SiF4 on amorphous HfO2 (6.7 F per nm²) (coverage 0.84 per nm², intact) was studied in r²SCAN+rVV10 (remark: one small patch, and a learned potential made the glass; the surface is metastable, as it has a lower form; a bond of the surface opens), where its surface deformation energy equals 2.79 eV, its adsorbate contribution to the deformation energy equals 3.74 eV, its adsorbate-surface interaction energy E_int at the adsorbed geometry equals -7.62 eV, its dispersion component of the adsorption energy from the nonlocal correlation functional equals -0.33 eV, its ΔZPE of adsorption equals 0.04 eV and its highest harmonic vibrational frequency of the adsorbate equals 1009 cm-1. Within HSE06 hybrid DFT, a pair made of Hf-site Al and O-site N in hafnium zirconate [Pc, no. 7] (polar orthorhombic phase, Hf and Zr in alternate (001) planes, charge +3, spin 1/2, on the O site with 2 Hf and 1 Zr at a mean 2.11 Å, about C1 symmetry) is found to have a N↑ − N↓ summed over all Al atoms of 0.02 electrons, a N↑ − N↓ summed over all Hf atoms of 0.00 electrons, a N↑ − N↓ summed over all N atoms of 0.58 electrons, a N↑ − N↓ summed over all O atoms of 0.39 electrons and a N↑ − N↓ summed over all Zr atoms of 0.02 electrons.